[DFT-r2SCAN] V6FeCo [I4/mmm]: average partial charge on vanadium by Bader partitioning = 0.33 e, average partial charge on iron by Bader partitioning = -0.92 e, average partial charge on cobalt by Bader partitioning = -1.06 e
[DFT-r2SCAN] TaPd2Pt [I-4m2]: average partial charge on tantalum by Bader partitioning = 1.70 e, average partial charge on palladium by Bader partitioning = -0.42 e, average partial charge on platinum by Bader partitioning = -0.86 e
[r2SCAN+rVV10] Ac4AlTe3 [Pm-3m]: average partial charge on aluminum by Bader partitioning = -1.64 e, average partial charge on actinium by Bader partitioning = 1.58 e, average partial charge on tellurium by Bader partitioning = -1.56 e
[DFT-r2SCAN] ZrRh4Sn6 [I-42m]: average partial charge on zirconium by Bader partitioning = 1.55 e, average partial charge on rhodium by Bader partitioning = -0.96 e, average partial charge on tin by Bader partitioning = 0.38 e
[DFT-r2SCAN] Sc4Pt2Au [R-3m]: average partial charge on scandium by Bader partitioning = 1.61 e, average partial charge on platinum by Bader partitioning = -2.44 e, average partial charge on gold by Bader partitioning = -1.54 e
[DFT-r2SCAN] CaAuGe [Imm2]: average partial charge on calcium by Bader partitioning = 1.41 e, average partial charge on gold by Bader partitioning = -1.06 e, average partial charge on germanium by Bader partitioning = -0.35 e
[DFT-r2SCAN] BaMnPF [P4/nmm]: average partial charge on barium by Bader partitioning = 1.56 e, average partial charge on manganese by Bader partitioning = 0.85 e, average partial charge on phosphorus by Bader partitioning = -1.56 e, average partial charge on fluorine by Bader partitioning = -0.85 e
[r2SCAN+rVV10] K2NaCdCl5 [Cmc2_1]: average partial charge on potassium by Bader partitioning = 0.86 e, average partial charge on sodium by Bader partitioning = 0.87 e, average partial charge on cadmium by Bader partitioning = 1.22 e, average partial charge on chlorine by Bader partitioning = -0.76 e
[DFT-r2SCAN] Cu2AgAu6 [C2/m]: average partial charge on copper by Bader partitioning = 0.40 e, average partial charge on silver by Bader partitioning = 0.20 e, average partial charge on gold by Bader partitioning = -0.17 e
[r2SCAN+rVV10] Rb2PtBr4 [I4/mmm]: average partial charge on rubidium by Bader partitioning = 0.85 e, average partial charge on platinum by Bader partitioning = 0.30 e, average partial charge on bromine by Bader partitioning = -0.50 e
[DFT-r2SCAN] Na2YHgF8 [P-1]: average partial charge on sodium by Bader partitioning = 0.91 e, average partial charge on yttrium by Bader partitioning = 2.41 e, average partial charge on mercury by Bader partitioning = 1.62 e, average partial charge on fluorine by Bader partitioning = -0.73 e
[DFT-r2SCAN] Ra3Ir2H12 [P-3m1]: average partial charge on radium by Bader partitioning = 1.55 e, average partial charge on iridium by Bader partitioning = 0.04 e, average partial charge on hydrogen by Bader partitioning = -0.39 e
[r2SCAN+rVV10] Sr(OH)I·4H2O [P-1]: average partial charge on strontium by Bader partitioning = 1.69 e, average partial charge on oxygen by Bader partitioning = -1.28 e, average partial charge on hydrogen by Bader partitioning = 0.61 e, average partial charge on iodine by Bader partitioning = -0.72 e
[r2SCAN+rVV10] Rb2(N3)Br [P4/mbm]: average partial charge on rubidium by Bader partitioning = 0.85 e, average partial charge on nitrogen by Bader partitioning = -0.29 e, average partial charge on bromine by Bader partitioning = -0.83 e
[r2SCAN+U] BaAlCr2O8 [P1]: average partial charge on barium by Bader partitioning = 1.68 e, average partial charge on aluminum by Bader partitioning = 2.61 e, average partial charge on chromium by Bader partitioning = 2.17 e, average partial charge on oxygen by Bader partitioning = -1.08 e
[DFT-r2SCAN] Ag3Au3Al2 [P-62m]: average partial charge on silver by Bader partitioning = 0.08 e, average partial charge on gold by Bader partitioning = -1.25 e, average partial charge on aluminum by Bader partitioning = 1.77 e
[DFT-r2SCAN] ordered BeSn0.5Si0.5P2 [I-4]: average partial charge on beryllium by Bader partitioning = 1.60 e, average partial charge on tin by Bader partitioning = 1.03 e, average partial charge on silicon by Bader partitioning = 2.07 e, average partial charge on phosphorus by Bader partitioning = -1.58 e
[DFT-r2SCAN] TiRh3Ga2 [P4/mmm]: average partial charge on titanium by Bader partitioning = 1.48 e, average partial charge on rhodium by Bader partitioning = -0.91 e, average partial charge on gallium by Bader partitioning = 0.62 e
[DFT-r2SCAN] BaAg2GeS4 [I-42m]: average partial charge on silver by Bader partitioning = 0.41 e, average partial charge on barium by Bader partitioning = 1.54 e, average partial charge on germanium by Bader partitioning = 1.44 e, average partial charge on sulfur by Bader partitioning = -0.95 e
[DFT-r2SCAN] Zr3Pd2CuAl3 [P-62m]: average partial charge on zirconium by Bader partitioning = 1.58 e, average partial charge on palladium by Bader partitioning = -2.29 e, average partial charge on copper by Bader partitioning = -2.59 e, average partial charge on aluminum by Bader partitioning = 0.81 e
[DFT-r2SCAN] SrMg2Ir2 [I4/mmm]: average partial charge on strontium by Bader partitioning = 1.39 e, average partial charge on magnesium by Bader partitioning = 1.50 e, average partial charge on iridium by Bader partitioning = -2.20 e
[DFT-r2SCAN] ordered Mg0.2Zn0.8Ni [P4/mmm]: average partial charge on magnesium by Bader partitioning = 1.55 e, average partial charge on nickel by Bader partitioning = -0.49 e, average partial charge on zinc by Bader partitioning = 0.22 e
[r2SCAN+U] Rb2UBr4Cl2 [C2/m]: average partial charge on rubidium by Bader partitioning = 0.89 e, average partial charge on uranium by Bader partitioning = 2.31 e, average partial charge on bromine by Bader partitioning = -0.68 e, average partial charge on chlorine by Bader partitioning = -0.69 e
[DFT-r2SCAN] KTaSi3O9 [P-6c2]: average partial charge on potassium by Bader partitioning = 0.91 e, average partial charge on tantalum by Bader partitioning = 3.16 e, average partial charge on silicon by Bader partitioning = 3.34 e, average partial charge on oxygen by Bader partitioning = -1.56 e
[r2SCAN+rVV10] MgAs2Te4 [R-3m]: average partial charge on magnesium by Bader partitioning = 1.62 e, average partial charge on arsenic by Bader partitioning = 0.26 e, average partial charge on tellurium by Bader partitioning = -0.53 e
[DFT-r2SCAN] Rh5Ir2Pt [I4/mmm]: average partial charge on rhodium by Bader partitioning = 0.10 e, average partial charge on iridium by Bader partitioning = -0.07 e, average partial charge on platinum by Bader partitioning = -0.35 e
[DFT-r2SCAN] Gd2Cu2O2SeS [P4mm]: average partial charge on gadolinium by Bader partitioning = 2.07 e, average partial charge on copper by Bader partitioning = 0.39 e, average partial charge on oxygen by Bader partitioning = -1.35 e, average partial charge on selenium by Bader partitioning = -1.08 e, average partial charge on sulfur by Bader partitioning = -1.13 e
[r2SCAN+rVV10] aluminium monoselenide [C2/m]: average partial charge on selenium by Bader partitioning = -1.51 e
[r2SCAN+U] Ba3CuSb2O9 [C2/m]: average partial charge on barium by Bader partitioning = 1.59 e, average partial charge on copper by Bader partitioning = 1.33 e, average partial charge on antimony by Bader partitioning = 3.00 e, average partial charge on oxygen by Bader partitioning = -1.35 e
[DFT-r2SCAN] CoSn [P6_3/mmc]: average partial charge on cobalt by Bader partitioning = -0.31 e, average partial charge on tin by Bader partitioning = 0.31 e
[r2SCAN+rVV10] Y3MgIn4Te8 [R-3m]: average partial charge on yttrium by Bader partitioning = 1.82 e, average partial charge on magnesium by Bader partitioning = 1.63 e, average partial charge on indium by Bader partitioning = 0.59 e, average partial charge on tellurium by Bader partitioning = -1.18 e
[DFT-r2SCAN] Zr9W4Ni [P6_3/mmc]: average partial charge on zirconium by Bader partitioning = 0.89 e, average partial charge on tungsten by Bader partitioning = -1.47 e, average partial charge on nickel by Bader partitioning = -2.19 e